amorphous SiO2 slab bearing 4.1 OH per square nanometer of surface, band of the symmetric C-H stretch of CH3 bonded to C (2 modes per cell) at the reacting site before the step O-H* + (O)2Hf(NEtMe)2* → (O)3Hf(NEtMe)* + HNEtMe (earlier: Hf(NEtMe)4 binds at O-H and loses NEtMe as HNEtMe, then the grafted group loses NEtMe as HNEtMe to another O-H), 1.5 nm² cell by PBEsol (remark: one small patch, and a learned potential made the glass) => mean internuclear distance r of the bonds taking part in the stretch 1.105 Å